DFT results

When orthorhombic MnFe₃Al₂ (space group Cmmm) is calculated with PET-OMat-S (machine-learned potential), the formation energy is -0.22 eV/atom.
When cubic Na₆Bi₂SC₄O₁₆ (space group Fd3̄) is calculated with HSE06 hybrid DFT (remark: doubtful: it includes the strain energy of another functional's geometry), the formation energy is -1.53 eV/atom.